Simulation summary

formula  case  method  remark  bond length I-Si [Å]  hydrogen-bond length from H to its acceptor (accepted from O) [Å]  height above the adsorbate-free surface's top heavy atom [Å]
α-Al2O3 (0001) (hydroxylated, bridging OH: 15.3 nm⁻²)  I atom (in H2ISi; bonded to Si; accepting an H bond from O) of the adsorbed product of the step O-H* + SiH2I2 → O-SiH2I* + HI, 0.73 nm⁻² coverage  r2SCAN+rVV10  the product may have lower forms  2.55  2.62  3.1